Computed values

According to PBEsol, the band of the bend of SiH bonded to three Si (2 modes per cell) at the reacting site after the step Si2H6(g) → Si2H5* + H* (at neighbouring atoms of two dimers in one row (bare Si and bare Ge)) on clean 2×1-reconstructed Si(001) surface (2.4 nm² cell) (remark: not checked against measurements; the product may have lower forms) has an IR intensity per cell with the field normal to the surface of 0.1 km/mol.
According to PBEsol, the band of the O-H stretch of hydrogen-bonded OH2 bonded to Mg (one mode per cell) at the reacting site before the step Mg-O-H* + Hf(NMe2)4 → Mg-O-Hf(NMe2)3* + HNMe2 (earlier: MgCp2 binds at O-H and loses Cp as CpH, then H2O replaces the grafted group's Cp with OH, releasing CpH) on low-cristobalite SiO$_{2}$(101) (single-silanol coverage: 4.9 nm⁻²) (1.6 nm² cell) (remark: not checked against measurements; other bonds also changed, which the equation doesn't show) has an IR intensity per cell with the field normal to the surface of 290 km/mol.
According to r2SCAN+rVV10, the band of the rock of CH3 bonded to Si (mixed with the antisymmetric Si-C stretch of CH3 bonded to Si; the 2nd highest in wavenumber of 3 such; 2 modes per cell) at the reacting site after the step O-H* + SiMe3(NMe2) → O-SiMe3* + HNMe2 on hydroxylated m-ZrO$_{2}$(001) with 7.5 bridging OH/nm² (1.1 nm² cell) (remark: not checked against measurements; the product may have lower forms) has an IR intensity per cell with the field normal to the surface of 3.5 km/mol.
According to r2SCAN+rVV10, the band of the in-plane vibration of H bonded to three Rh (the lower in wavenumber of 2 such; one mode per cell) at the reacting site after the step N2H4 → NHNH2* + H* (N2H4 dissociates at a bond to H) on Rh(111) with no preadsorbed species (1.0 nm² cell) (remark: not checked against measurements; the product may have lower forms) has an IR intensity per cell with the field normal to the surface of 0.0 km/mol.
At the r2SCAN+rVV10 level, the band of the C-H stretch of CH3 bonded to N (the higher in wavenumber of 2 such; 2 modes per cell) at the reacting site before the step NMe2* + H* → HNMe2 (earlier: HNMe2 dissociates at a bond to H) on Ru(0001) with no preadsorbed species (1.0 nm² cell) (remark: not checked against measurements) shows an IR intensity per cell with the field normal to the surface of 51 km/mol.
According to rev-vdW-DF2, the band of the Si-F stretch of F bonded to Si (the higher in wavenumber of 2 such; one mode per cell) on amorphous Si3N4 with 4.3 F and 4.3 NH per nm² (1.2 nm² cell) (remark: not checked against measurements; one small patch, and a learned potential made the glass) has an IR intensity per cell with the field normal to the surface of 120 km/mol.
At the PBEsol level, the band of the antisymmetric Si-C stretch of CH3 bonded to Si (mixed with the rock of CH3 bonded to Si; one mode per cell) at the reacting site after the step O-H* + SiMe3(NMe2) → O-SiMe3* + HNMe2 on Ge(100)-(2×1) with coadsorbed OH and H (one pair per dimer, all OH along one edge of the dimer row) (1.3 nm² cell) (remark: not checked against measurements; the product may have lower forms) shows an IR intensity per cell with the field normal to the surface of 0.1 km/mol.
At the PBEsol level, the band of the antisymmetric W-O stretch of O bonded to Ga and W (mixed with the Ga-O stretch of O bonded to Ga and W; one mode per cell) at the reacting site after the step O-H* + O-WF5* → (O)2WF4* + HF (earlier: WF6 binds at O-H and loses F as HF) on amorphous InGaZnO$_{4}$ surface with 6.9 OH groups per nm² (1.2 nm² cell) (remark: not checked against measurements; one small patch, and a learned potential made the glass; the product may have lower forms) shows an IR intensity per cell with the field normal to the surface of 7.8 km/mol.
According to rev-vdW-DF2, the band of the Al-O stretch of O bonded to Al and two Hf (mixed with the skeletal bend at Hf bonded to C and six O; one mode per cell) at the reacting site after the step O-H* + AlMe3 → O-AlMe2* + CH4 on hydroxylated monoclinic HfO$_{2}$($\bar{1}$11) slab carrying 2.3 bridging and 2.3 terminal OH groups per square nanometer (1.3 nm² cell) (remark: not checked against measurements; the product may have lower forms) has an IR intensity per cell with the field normal to the surface of 120 km/mol.
At the PBEsol level, the band of the scissor of SH2 bonded to Zn (2 modes per cell) at the reacting site after the step S-H* + HfCl4 → S-HfCl3* + HCl on zincblende ZnS(110) surface with one H$_{2}$S adsorbed per surface Zn atom and 1/3 of the molecules dissociated to SH + H (1.2 nm² cell) (remark: not checked against measurements; the product may have lower forms) shows an IR intensity per cell with the field normal to the surface of 1.7 km/mol.
At the PBEsol level, the band of the symmetric C-H stretch of CH3 bonded to C (mixed with the antisymmetric C-H stretch of CH2 bonded to two C; one mode per cell) at the reacting site after the step O-H* + Ru(EtCp)2 → O-Ru(EtCp)* + EtCpH on hydroxylated α-Al$_{2}$O$_{3}$(0001) surface with 15.3 bridging OH groups per nm² (1.4 nm² cell) (remark: not checked against measurements; the product may have lower forms; rough, from few k-points) shows an in-plane IR intensity per cell (x + y) of 4.1 km/mol.
According to PBEsol, the band of the C-C stretch of CH bonded to two C and Cu (mixed with the C-C stretch of CH bonded to two C; the lower in wavenumber of 2 such; one mode per cell) at the reacting site after the step RuCp2 → Ru(C5H5)* + C5H5* on bare Cu(111) (0.9 nm² cell) (remark: not checked against measurements; the product may have lower forms) has an IR intensity per cell with the field normal to the surface of 0.1 km/mol.
At the rev-vdW-DF2 level, the band of the C-O stretch of CO bonded to Ru (the lower in wavenumber of 2 such; one mode per cell) at the reacting site after the step Ru(dmbd)(CO)3 → Ru(dmbd)(CO)2* + CO* (dmbd = 2,3-dimethylbutadiene) on bare Al(111) (1.1 nm² cell) (remark: not checked against measurements; the product may have lower forms) shows an IR intensity per cell with the field normal to the surface of 0.2 km/mol.
At the rev-vdW-DF2 level, the band of the symmetric C-H stretch of CH3 bonded to N (2 modes per cell) at the reacting site after the step SiMe3(NMe2) → SiMe3* + NMe2* on bare GaN(10$\bar{1}$0) (1.0 nm² cell) (remark: not checked against measurements; the product may have lower forms) shows an IR intensity per cell with the field normal to the surface of 29 km/mol.
According to PBEsol, the band of the torsion of CH3 bonded to N (mixed with the skeletal bend at Hf bonded to three N and two O; 3 modes per cell) at the reacting site after the step O-H* + Hf(NMe2)4 → O-Hf(NMe2)3* + HNMe2 on AlN(10$\bar{1}$0) with 1 ML OH atop surface Al and 1 ML H atop surface N (one per site) (0.9 nm² cell) (remark: not checked against measurements; the product may have lower forms; less sure, as it couples to atoms that were held) has an IR intensity per cell with the field normal to the surface of 15 km/mol.
At the r2SCAN+rVV10 level, the band of the bend of CH bonded to two C, Ir and Pt (mixed with the rock of CH2 bonded to C and Ir; the 5th highest in wavenumber of 5 such; 3 modes per cell) at the reacting site after the step Pt(MeCp)Me3 → C9H15Pt* + H* (Pt(MeCp)Me3 dissociates at a C-H bond of the ring's methyl) on Ir(111) with no preadsorbed species (1.0 nm² cell) (remark: not checked against measurements; the product may have lower forms) shows an IR intensity per cell with the field normal to the surface of 22 km/mol.